Calculated properties

Formula & System & Method & Remark & Result \\
\hline
adsorbate-free monoclinic HfO2(001) surface & ordered monolayer of the carboxylic acid C5H10O2 (R-COOH → RCOO* + H*, R = butyl, H* on a surface anion), coverage 3.79 molecules nm⁻², 1 per surface cell & optB88-vdW on rev-vdW-DF2 geometries & not checked against measurements; includes a rearrangement of the surface & reaction energy per molecule (from the uncoated surface and the gas, negative if favourable) -2.85 eV \\
bare wurtzite ZnO(10-10) & ordered monolayer of the thiol C8H18S (R-SH → RS* + H*, R = octyl, H* on a surface anion), coverage 3.98 molecules nm⁻², 2 per surface cell & r²SCAN+rVV10 on rev-vdW-DF2 geometries & not checked against measurements & reaction energy per molecule (from the uncoated surface and the gas, negative if favourable) -2.57 eV \\
bare Cu(111) & ordered monolayer of the amine C6H7N (R-NH2 → RNH2*, R = phenyl), 5.21 molecules per nm², 2 per cell & optB88-vdW on rev-vdW-DF2 geometries & not checked against measurements; not every molecule is bonded to the surface & reaction energy per molecule (from the uncoated surface and the gas, negative if favourable) -0.82 eV \\
(110) face of bare molybdenum & ordered monolayer of the phosphonic acid C11H23O3P (R-PO(OH)2 → RPO3H* + ½ H2, R = undec-10-enyl), coverage 4.77 molecules nm⁻², 1 per surface cell & r²SCAN+rVV10 on rev-vdW-DF2 geometries & not checked against measurements & reaction energy per molecule (from the uncoated surface and the gas, negative if favourable) -3.96 eV; work function of the uncoated surface 4.76 eV \\
unmodified TiN (100) surface & ordered monolayer of the carboxylic acid C7H6O2 (R-COOH → RCOO* + ½ H2, R = phenyl), coverage 3.2 molecules nm⁻², 2 per surface cell & rev-vdW-DF2 & not checked against measurements & reaction energy per molecule (from the uncoated surface and the gas, negative if favourable) -2.51 eV; reaction energy per area (from the uncoated surface and the gas, negative if favourable) -8.0 eV/nm²; work function of the uncoated surface 3.18 eV \\
unmodified Cu2O (111) surface & ordered monolayer of the thiol C10H5F17S (R-SH → RS* + H*, R = 1H,1H,2H,2H-perfluorodecyl, H* on a surface anion), coverage 3.23 molecules nm⁻², 1 per surface cell & r²SCAN+rVV10 on rev-vdW-DF2 geometries & not checked against measurements; a non-stoichiometric surface may be more stable; includes a rearrangement of the surface & reaction energy per molecule (from the uncoated surface and the gas, negative if favourable) -2.80 eV \\
adsorbate-free monoclinic ZrO2(-111) surface & ordered monolayer of the sulfonic acid C8H18O3S (R-SO3H → RSO3* + H*, R = octyl, H* on a surface anion), coverage 4.51 molecules nm⁻², 2 per surface cell & rev-vdW-DF2 & not checked against measurements & reaction energy per molecule (from the uncoated surface and the gas, negative if favourable) -2.76 eV; reaction energy per area (from the uncoated surface and the gas, negative if favourable) -12.4 eV/nm² \\
hydroxylated α-Al2O3(0001), with 15.3 bridging OH per nm² & ordered monolayer of the silanetriol C11H26O4Si (O-H* + R-Si(OH)3 → O-Si(OH)2R* + H2O, R = 11-hydroxyundecyl), 5.11 molecules per nm², 1 per cell & r²SCAN+rVV10 on rev-vdW-DF2 geometries & not checked against measurements; the silanes aren't cross-linked & reaction energy per molecule (from the uncoated surface and the gas, negative if favourable) -0.88 eV \\
(111) face of bare iridium & ordered monolayer of the carboxylic acid C19H38O2 (R-COOH → RCOO* + ½ H2, R = octadecyl), coverage 3.93 molecules nm⁻², 1 per surface cell & r²SCAN+rVV10 on rev-vdW-DF2 geometries & not checked against measurements; a thicker slab probably binds a little more strongly & reaction energy per molecule (from the uncoated surface and the gas, negative if favourable) -2.40 eV \\
(101) surface of α-cristobalite SiO2 with a single-silanol density of 4.9 nm⁻² & ordered monolayer of the silanetriol C12H28O3Si (O-H* + R-Si(OH)3 → O-Si(OH)2R* + H2O, R = dodecyl), coverage 2.45 molecules nm⁻², 1 per surface cell & r²SCAN+rVV10 on rev-vdW-DF2 geometries & not checked against measurements; the silanes aren't cross-linked & reaction energy per molecule (from the uncoated surface and the gas, negative if favourable) -1.54 eV \\
Si(100)-(2×1), with one H on each dimer atom & ordered monolayer of the alkene C20H40 (Si-H* + R-CH=CH2 → Si-CH2CH2R*, R = octadecyl), 3.38 molecules per nm², 2 per cell & optB88-vdW on rev-vdW-DF2 geometries & not checked against measurements & reaction energy per molecule (from the uncoated surface and the gas, negative if favourable) -3.53 eV \\
(110) face of bare tantalum & ordered monolayer of the thiol C8H18S (R-SH → RS* + ½ H2, R = octyl), coverage 3.72 molecules nm⁻², 2 per surface cell & BEEF-vdW on rev-vdW-DF2 geometries & not checked against measurements & reaction energy per molecule (from the uncoated surface and the gas, negative if favourable) -3.02 eV; work function of the uncoated surface 5.01 eV \\